Nb4AsP3 (Pmm2), -0.75% uniaxial strain along [010] / PBEsol / energy relative to the unstrained cell: 0.725 meV/atom / uniaxial stress, positive in tension: -1.798 GPa
TaNbVN3 (P3m1), +3.6% biaxial strain in the (0001) plane / SevenNet-0 (machine-learned potential) / energy relative to the unstrained cell: 53.02 meV/atom / mean in-plane stress, positive in tension: 20.53 GPa
cubic CdPb₃Te₄ (Pm-3m, #221), biaxially strained by +2.4% in the (001) plane / GFN1-xTB (tight binding) / energy relative to the unstrained cell: 25.11 meV/atom / mean in-plane stress, positive in tension: 5.176 GPa
Zr2VWSe8, sheet, +1.2% biaxial strain in its plane / MACE-MPA-0 (machine-learned potential) (remark: not the ground state) / energy relative to the unstrained cell: 2.397 meV/atom / mean in-plane stress, positive in tension: 0.833 N/m
monoclinic Co₂AgCu (P2/m, #10), biaxially strained by +1.5% in the (001) plane / EAM (force field) / energy relative to the unstrained cell: 4.329 meV/atom / mean in-plane stress, positive in tension: 3.425 GPa
orthorhombic RuCu₃Al₈ (C222, #21), biaxially strained by -1% in the (010) plane / LDA (remark: doubtful) / energy relative to the unstrained cell: 1.791 meV/atom
tetragonal barium metatitanate (P4mm, #99), [100] axis strained uniaxially by -2% / PBEsol / energy relative to the unstrained cell: 3.827 meV/atom / uniaxial stress, positive in tension: -4.839 GPa
tetragonal Cu₂TlSe₂ (I4/mmm, #139), biaxially strained by +1.2% in the (100) plane / PET-MAD-S 1.6 (machine-learned potential) / energy relative to the unstrained cell: 1.164 meV/atom / mean in-plane stress, positive in tension: 0.730 GPa
rhombohedral NiCu₅Al₂ (R-3m, #166), biaxially strained by -3% in the (11-20) plane / MACE-MPA-0 (machine-learned potential) / energy relative to the unstrained cell: 22.07 meV/atom / mean in-plane stress, positive in tension: -10.37 GPa
monoclinic Sc₂InAlN₄ (C2/m, #12), [100] axis strained uniaxially by +1.6% / PET-OMat-S (machine-learned potential) / energy relative to the unstrained cell: 2.870 meV/atom / uniaxial stress, positive in tension: 5.083 GPa
rock-salt AgCl (Fm-3m), +1% biaxial strain in the (001) plane, other dimensions held / PET-MAD-S 1.6 (machine-learned potential) / energy relative to the unstrained cell: 1.306 meV/atom / mean in-plane stress, positive in tension: 0.951 GPa
monoclinic Ti₂MoFe (P2/m, #10), [001] axis strained uniaxially by +2% / MACE-MPA-0 (machine-learned potential) / energy relative to the unstrained cell: 2.326 meV/atom / uniaxial stress, positive in tension: 2.437 GPa
tetragonal PbSn₄Se₅ (I4/mmm, #139), biaxially strained by +2.4% in the (001) plane / PET-MAD-S 1.6 (machine-learned potential) / energy relative to the unstrained cell: 11.99 meV/atom / mean in-plane stress, positive in tension: 2.650 GPa
orthorhombic Cu₅NiSn₂ (Pmm2, #25), [010] axis strained uniaxially by +0.8% / SevenNet-0 (machine-learned potential) / energy relative to the unstrained cell: 0.213 meV/atom / uniaxial stress, positive in tension: 0.595 GPa
orthorhombic Ba₂TiPbO₆ (Amm2, #38), biaxially strained by +1.5% in the (001) plane / PBE / energy relative to the unstrained cell: 4.440 meV/atom / mean in-plane stress, positive in tension: 3.171 GPa
Ti2CN (R-3m), +1.5% biaxial strain in the (0001) plane / GFN1-xTB (tight binding) / energy relative to the unstrained cell: 6.272 meV/atom / mean in-plane stress, positive in tension: 6.435 GPa
thortveitite (Sc2Si2O7) (C2/m), -2% biaxial strain in the (001) plane / PBEsol / energy relative to the unstrained cell: 7.273 meV/atom / mean in-plane stress, positive in tension: -4.880 GPa
rhombohedral In₄GaBi₅ (R3m, #160), biaxially strained by +1.5% in the (0001) plane / PBE+D3(BJ) / energy relative to the unstrained cell: 3.406 meV/atom / mean in-plane stress, positive in tension: 0.907 GPa
TaNbCN (P3m1), +1% uniaxial strain along [1-100] / PET-OMAD-S (machine-learned potential) / energy relative to the unstrained cell: 1.432 meV/atom / uniaxial stress, positive in tension: 4.049 GPa
2H-SnS2 (P-3m1), -2.4% biaxial strain in the (0001) plane, other dimensions held / LDA / energy relative to the unstrained cell: 14.13 meV/atom / mean in-plane stress, positive in tension: -4.589 GPa
FeNiB (Fmmm), +3% uniaxial strain along [001], other dimensions held / MACE-MPA-0 (machine-learned potential) / energy relative to the unstrained cell: 8.829 meV/atom / uniaxial stress, positive in tension: 9.796 GPa
wurtzite ZnSe (P63mc), +2% biaxial strain in the (0001) plane / PBE / energy relative to the unstrained cell: 5.442 meV/atom / mean in-plane stress, positive in tension: 2.202 GPa
rhombohedral InAlPSb (R3m, #160), biaxially strained by -2.4% in the (0001) plane / PET-OMat-S (machine-learned potential) / energy relative to the unstrained cell: 8.856 meV/atom / mean in-plane stress, positive in tension: -2.131 GPa
orthorhombic Co₂NiSi₆ (Immm, #71), [001] axis strained uniaxially by +1.5% / GFN1-xTB (tight binding) / energy relative to the unstrained cell: 1.005 meV/atom / uniaxial stress, positive in tension: 1.562 GPa
monoclinic InGaAl₂O₆ (Cm, #8), [100] axis strained uniaxially by -3% / MACE-MPA-0 (machine-learned potential) / energy relative to the unstrained cell: 4.714 meV/atom / uniaxial stress, positive in tension: -4.357 GPa
Li2BiNbO6 (R-3), +1% biaxial strain in the (0001) plane, other dimensions held / PBE / energy relative to the unstrained cell: 1.537 meV/atom / mean in-plane stress, positive in tension: 2.577 GPa
Mn6InGaC2 (P4/mmm), +3% biaxial strain in the (001) plane, other dimensions held / MACE-MPA-0 (machine-learned potential) / energy relative to the unstrained cell: 23.20 meV/atom / mean in-plane stress, positive in tension: 9.475 GPa
moly disulfide, two-dimensional structure, ε_biax = +1.2% in plane / PET-OMat-S (machine-learned potential) / energy relative to the unstrained cell: 4.044 meV/atom / mean in-plane stress, positive in tension: 1.806 N/m
hexagonal LuRe₆Sn₆ (P6/mmm, #191), biaxially strained by -1.2% in the (0001) plane / PBEsol (remark: doubtful) / energy relative to the unstrained cell: 6.488 meV/atom
Ti2GaAl (P4/mmm), +1.5% biaxial strain in the (001) plane / MACE-MPA-0 (machine-learned potential) / energy relative to the unstrained cell: 3.386 meV/atom / mean in-plane stress, positive in tension: 2.238 GPa
NASICON-type RbSn₂P₃O₁₂, +1.6% uniaxial deformation along [0001], cell otherwise fixed / PBEsol / energy relative to the unstrained cell: 1.295 meV/atom / uniaxial stress, positive in tension: 2.409 GPa
tetragonal In₅PAs₄ (I-4, #82), biaxially strained by +1% in the (001) plane / SevenNet-0 (machine-learned potential) / energy relative to the unstrained cell: 1.074 meV/atom / mean in-plane stress, positive in tension: 0.585 GPa